DFT results

crystal  case  method  remark  result
Ga-Zn-O in the amorphous phase (Ga:Zn at. ratio 1:2)  Zn atom (bonded to 4 O; 3.58 Å from the defect) at interstitial H (charge -1; as H on metal; nearest metals Zn at 1.6 Å, Zn at 1.6 Å, Zn at 2.6 Å, Zn at 2.8 Å and Zn at 3.5 Å)  LAK on r²SCAN geometries  such values missed their lab check; a learned potential made the glass; usually not the lowest form at this charge; includes a lasting rearrangement of the glass  ⁶⁷Zn quadrupole coupling constant (C_Q) -22.5 MHz
melt-quenched amorphous InGaZnO4 (quench rate 270 K/ps)  Zn atom (bonded to 5 O; to 4 O without the defect; 2.99 Å from the defect) at an O vacancy holding one H (charge +1; as H on metal; the missing O was bonded to 1 In and 2 Zn; nearest metals Zn at 1.8 Å, In at 2.2 Å, Zn at 2.3 Å, In at 2.8 Å and Ga at 3.1 Å)  r2SCAN  such values missed their lab check; a learned potential made the glass; includes a lasting rearrangement of the glass  ⁶⁷Zn quadrupole coupling constant (C_Q) -27.9 MHz; quadrupolar asymmetry 0.56
amorphous In-Zn oxide (In:Zn = 1:3)  Zn atom (bonded to 4 O; 3.73 Å from the defect) at an O vacancy holding one H (charge +1; as H on metal; the missing O was bonded to 1 In and 3 Zn; nearest metals Zn at 1.9 Å, Zn at 1.9 Å, Zn at 2.5 Å, In at 2.7 Å and In at 3.3 Å)  HSE06 on r²SCAN geometries  such values missed their lab check; a learned potential made the glass; the structure isn't a minimum in HSE06  ⁶⁷Zn quadrupole coupling constant (C_Q) 15.0 MHz
amorphous In-Ga-Zn oxide (In:Ga:Zn = 1:3:2)  Zn atom (bonded to 4 O at 1.92 to 2.06 Å) (the lower in coupling of 2 such), defect-free, quenched sample 3  r2SCAN  such values missed their lab check; a learned potential made the glass  ⁶⁷Zn quadrupole coupling constant (C_Q) 11.4 MHz; quadrupolar asymmetry 0.54